DFT results

At the HSE06 level, In<sub>4</sub>AlAs<sub>2</sub>Sb<sub>3</sub> (Cm) (remark: doubtful: it includes the strain energy of another functional's geometry) shows an excess enthalpy over a mechanical mixture of Cm In<sub>5</sub>As<sub>2</sub>Sb<sub>3</sub> and Cm Al<sub>5</sub>As<sub>2</sub>Sb<sub>3</sub> of 2.634 meV per atom.